DFT results

* CeMo2P2 (space group I4/mmm, No. 139): PBE net magnetic moment μ 0.00 Bohr magnetons per atom